{"formula": "bare Cu(111)", "case": "reaction [C2H3O2]* + MoCl5 → Cl* + [C2H3O2]MoCl4* at a full inhibitor layer of acetic acid (bound by AcOH → C2H3O2* + ½ H2; 6.7 per nm²), 1.48 nm² cell", "xc": "rev-vdW-DF2//r2SCAN+rVV10", "remark": "not checked against measurements", "reaction energy to the adsorbed products, relative to the separated reactants [eV]": -0.56}
{"formula": "Mo", "sg": "Im-3m", "case": "substitutional Hf dopant", "xc": "PBEsol + defect scattering theory", "residual resistivity per atomic percent in the dilute limit [μΩ cm per at.%]": 0.978}
{"formula": "nitrogen substituting for oxygen in amorphous indium gallium zinc oxide (In:Ga:Zn = 10:1:1)", "case": "at an O site originally bonded to In at 2.08 Å, Zn at 2.09 Å, In at 2.11 Å, In at 2.52 Å", "xc": "HSE06 (relaxed in HSE06)", "remark": "a learned potential made the glass; not checked against measurements, and a related check on crystals missed; one site in one model; may include the glass's own relaxation", "transition level (+/−) above E_v [eV]": 1.58}
{"formula": "gaseous SnF4(NMe3)", "case": "name: tetrafluoro(trimethylamine)tin", "xc": "ωB97M-V//ωB97X-D3(BJ)", "cation relaxation energy, E(relaxed) − E(at neutral geometry), for a cation in loosely bound fragments [eV]": -2.33, "change in anion energy upon geometry optimization from the neutral structure [eV]": -1.28}
{"formula": "the gas-phase dissociative electron attachment e⁻ + SiF3(OEt) → SiF2(OEt)⁻ + F", "xc": "PBE0-D3(BJ)//ωB97X-D3(BJ)", "remark": "not checked against measurements", "thermochemical reaction threshold ΔE(0 K) [eV]": 4.85}
{"formula": "one Pb atom on a free-standing pristine WS2 monolayer with the trigonal prismatic 1H structure", "case": "where it lands, in a periodic sheet of 81 atoms", "xc": "r2SCAN+rVV10", "E_HOMO vs. vacuum level on the side with the atom [eV]": -4.43, "lowest unoccupied molecular orbital (LUMO) energy with respect to the vacuum on the atom's side of the sheet [eV]": -3.84}
{"formula": "MnCl2(10-14)", "case": "reaction Mn(CO)* + CO(g) → Mn(CO)2* at a top Mn atom (originally bonded to 5 Cl), 1.58 nm² cell", "xc": "rev-vdW-DF2//r2SCAN+rVV10", "remark": "not checked against measurements; a state may be metastable", "ΔE_rxn for the ligand-uptake step [eV]": 0.22}
{"formula": "Si0.5Ge0.5(100)(2×1) with two F per dimer (one on each atom)", "case": "etch step (*Ge)(*GeF)(*Si)SiF + HF(g) → (*Ge)(*GeF)SiF2 + *SiH (HF breaking the Si-Si back bond), at the Si that starts bonded to F at 1.59, Si at 2.35, Ge at 2.39 and Ge at 2.47 Å, whose 2.35 Å bond breaks, 1.22 nm² cell", "xc": "transition-state theory on HSE06-D3(BJ)//r2SCAN+rVV10 with a ωB97M-V cluster correction", "remark": "r2SCAN+rVV10 missed its lab check on barriers; one random arrangement of the alloy", "log₁₀ of the barrier-crossing rate (s⁻¹ per free site) from the gas phase at 25 °C and 1 Torr": -18.4, "log₁₀ of the barrier-crossing rate (s⁻¹ per free site) from the gas phase at 250 °C and 1 Torr": -9.3, "log₁₀ of the barrier-crossing rate (s⁻¹ per free site) from the gas phase at 600 °C and 1 Torr": -4.4, "log10 of the rate constant in s⁻¹ for reaction from the adsorbed state at 25 °C": -16.2, "log10 of the rate constant in s⁻¹ for reaction from the adsorbed state at 250 °C": -3.9, "log10 of the rate constant in s⁻¹ for reaction from the adsorbed state at 600 °C": 2.7}
{"formula": "gas-phase dissociative electron attachment e⁻ + BH(NEt2) → B(NEt2) + H⁻", "xc": "r2SCAN-D4//ωB97X-D3(BJ)", "remark": "not checked against measurements", "thermochemical reaction threshold ΔE(0 K) [eV]": 2.56}
{"formula": "the gas-phase dissociation HNEt2 → NEt2 + H", "case": "parent molecule: diethylamine", "xc": "r2SCAN-D4//ωB97X-D3(BJ)", "remark": "not checked against measurements", "BDE at 0 K [eV]": 3.70}
{"formula": "low-density a-InGaZnO4 (ρ = 4.75 g/cm³)", "case": "O atom (bonded to 1 In, 1 Ga and 2 Zn; 3.20 Å from the defect) at interstitial H (charge +1; as a hydroxyl; nearest metals Ga at 2.2 Å, Zn at 2.3 Å, Zn at 2.4 Å, In at 3.1 Å and Ga at 3.1 Å)", "xc": "r²SCAN", "remark": "not checked against measurements; a learned potential made the glass; includes a lasting rearrangement of the glass; without the cell's charged background, about 0.2 eV higher per unit of positive charge; with the core hole its sign may differ", "O 1s binding energy shift in the initial-state approximation, relative to the O mean in the pristine film [eV]": 0.72, "initial-state O 1s core-level shift (CLS) from the same atom's binding energy in the pristine structure [eV]": 0.14}
{"formula": "pristine tungsten (110) substrate", "case": "surface W atom (bonded to 10 W, and to Cl of the adsorbate; level with the adsorbate-free surface's top heavy atom; one of 9 alike) beside reacted MoCl5 (split into Cl2Mo (on W) and 3 × Cl (on W)), coverage 0.88 per nm²", "xc": "RPBE ΔSCF on r2SCAN+rVV10 geometries", "remark": "its lab check passed, but had no case like this; other products may be lower", "W 4f7/2 XPS peak position on a Fermi-referenced binding-energy scale calibrated with one measured line [eV]": 31.18, "E_B(W 4f7/2) − E_B(substrate W 4f7/2) [eV]": -0.21}
{"formula": "Si(100)-(2×1), with one NH2 and one H on each dimer, and every NH2 on the same side of the row", "case": "band of the wag of NH2 bonded to Si (mixed with the Si-N stretch of NH2 bonded to Si; 4 modes per cell) at the reacting site before the step N-H* + MoO2Cl2 → N-MoO2Cl* + HCl, 1.2 nm² cell", "xc": "rev-vdW-DF2", "intensity-weighted harmonic frequency ΣI_iω_i/ΣI_i [cm^-1]": 523}
{"formula": "Nb(110) with 0.8 Br/nm² on the terrace", "case": "etch step *Nb + *Br → NbBr(g) (the Nb is an adatom, and takes Br from the terrace), 1.23 nm² cell", "xc": "rev-vdW-DF2//r2SCAN+rVV10", "remark": "not checked against measurements; its electronic state is in doubt; the open-shell product is less sure", "energy change of reaction through to fully separated products [eV]": 6.14, "desorption energy of the volatile product [eV]": 5.99}
{"formula": "C solute at the 52.2° asymmetric (3 -4 0)/(2 -11 10) boundary, Σ75, in FCC Rh", "case": "lowest arrangement found, 5.54 solute atoms per nm²", "xc": "PBEsol + Landauer transport", "remark": "the same calculation in r2SCAN missed its lab check on pure metals' clean boundaries; the solute changed the boundary's structure; a lower structure may exist", "increase in resistance-area product over the clean boundary [fΩ m²]": 0.096, "resistance-area product [fΩ m²]": 0.519, "average electron reflection coefficient, incident from the (3 -4 0) grain [%]": 54.8, "average electron reflection coefficient, incident from the (2 -11 10) grain [%]": 54.3, "areal Landauer conductance [×10¹⁵ S/m²]": 1.051}
{"formula": "isolated F⁰–Tc⁰ atom pair", "case": "lowest electronic state found, spin-unrestricted", "xc": "scalar-relativistic r2SCAN", "excess of α over β electrons at an interatomic distance of 1.1 Å": 0.00, "excess of α over β electrons at an interatomic distance of 1.2 Å": 0.00, "excess of α over β electrons at an interatomic distance of 1.3 Å": 4, "excess of α over β electrons at an interatomic distance of 1.4 Å": 4, "excess of α over β electrons at an interatomic distance of 1.5 Å": 4, "excess of α over β electrons at an interatomic distance of 1.6 Å": 4}
{"formula": "NiYB4", "sg": "I4/mmm", "case": "r2SCAN structure", "xc": "r2SCAN + spin-orbit coupling", "specific Sharvin conductance, (001) plane [×10¹⁵ S/m²]": 0.326, "specific Sharvin conductance, (100) plane [×10¹⁵ S/m²]": 0.322, "specific Sharvin conductance, (110) plane [×10¹⁵ S/m²]": 0.315, "specific Sharvin conductance, (101) plane [×10¹⁵ S/m²]": 0.338, "specific Sharvin conductance, (111) plane [×10¹⁵ S/m²]": 0.330}
{"formula": "4H-SiC", "case": "C-H pair (C_Si–H_i), in its lowest form at each charge", "xc": "HSE", "remark": "not checked against measurements", "formation energy change ΔE_form of the defect in charge state 0 for a -1.5% hydrostatic change in cell volume [meV]": -65, "formation energy change ΔE_form of the defect in charge state 0 for a +1.5% hydrostatic change in cell volume [meV]": 60, "E_form(ε_biax = -2%) − E_form(ε_biax = 0), (001) plane, q = 0 [meV]": -41, "E_form(ε_biax = +2%) − E_form(ε_biax = 0), (001) plane, q = 0 [meV]": -20, "change in defect formation energy at -1% strain under uniaxial stress along [100] for charge state 0, most favorable orientation [meV]": -121, "change in defect formation energy at +1% strain under uniaxial stress along [100] for charge state 0, most favorable orientation [meV]": -61}
{"formula": "AbA/CaC/AcA polytype of 3-layer MoS2", "case": "sites lettered from the bottom, anions in capitals", "xc": "optB86b-vdW", "remark": "not checked against measurements", "VB edge position relative to E_vac on the upper side [eV]": -5.561, "E_CBM w.r.t. the vacuum above the top surface [eV]": -4.467}
{"formula": "gas-phase dissociation CH2FCH=CH2⁻ (in loosely held pieces) → C2H3 + CH2F⁻", "case": "parent molecule: 3-fluoropropene", "xc": "ωB97M-V//ωB97X-D3(BJ)", "remark": "not checked against measurements; the ion is at best metastable", "0 K dissociation energy [eV]": 3.89}
{"formula": "reaction Ni(CO)4* → Ni(CO)3* + CO* on Ni/Si-terminated NiSi(111) precovered with 2.6 H per nm²", "case": "1.16 nm² cell", "xc": "harmonic transition-state theory on rev-vdW-DF2", "remark": "this method missed its lab check on clean surfaces' barriers; only an estimate, as no saddle converged; may be too fast, as any rise to the separated fragments isn't counted", "decadic logarithm of the reactive sticking coefficient at 300 °C in the absence of blocking by the layer": 0.0}
{"formula": "rutile SnO2", "sg": "P42/mnm", "case": "Mg on Sn's site, charge 0, spin 1, about C2v symmetry, nucleus: Sn with 6 O at 2.01 to 2.08 Å, 4.68 Å from the atom with the most spin, mean of 2 alike", "xc": "PBEsol on HSE06 geometries", "remark": "not a gapped ground state in this method", "Voronoi atomic spin population ρ [electrons]": -0.001}
{"formula": "an extra Al atom in fluorosilicate glass (SiOF) with 7% F", "case": "charge +2, Fermi level at mid-gap, mean over cells' lowest sites", "xc": "DD-PBE0 on r2SCAN geometries", "remark": "not checked against measurements; the glass is a bond-switching model", "solution energy relative to a free aluminum atom [eV]": -1.42}
{"formula": "β-Si3N4(0001) (6.0 NH2/nm², 6.0 NH/nm²)", "case": "N atom (in ClH7HfN3Si; bonded to H, Si and Hf) of the adsorbed product of the step Hf-N-H* + SiH2Cl2 → Hf-N-SiH2Cl* + HCl (earlier: HfCl4 binds at N-H and loses Cl as HCl, then NH3 replaces the grafted group's Cl with NH2, releasing HCl (three times)), coverage 0.67 per nm²", "xc": "r2SCAN+rVV10", "remark": "the product may have lower forms", "N-H bond distance [Å]": 1.01, "N-Si bond distance [Å]": 1.72, "N-Hf bond distance [Å]": 2.07, "z coordinate relative to the highest non-hydrogen atom of the slab without adsorbate [Å]": 1.8}